According to transition-state theory on HSE06-D3(BJ)//r²SCAN+rVV10, the reaction O-W(NtBu)2(NMe2)* + H → O-W(NtBu)2(NMeCH2)* + H2 (hydrogen abstraction by a radical; following O-H* + W(NtBu)2(NMe2)2 → O-W(NtBu)2(NMe2)* + HNMe2; the grafted W is bonded to one O of the surface) on α-cristobalite SiO2(101) with 4.9 single silanols per nm² (1.63 nm² cell) (remark: not checked against measurements) has a log10 reaction rate (s⁻¹ per free site, from the gas, 1 Torr, 100 °C) of 5.0, a log10 reaction rate (s⁻¹ per free site, from the gas, 1 Torr, 200 °C) of 5.1, a log10 reaction rate (s⁻¹ per free site, from the gas, 1 Torr, 300 °C) of 5.2 and a log10 reaction rate (s⁻¹ per free site, from the gas, 1 Torr, 400 °C) of 5.3.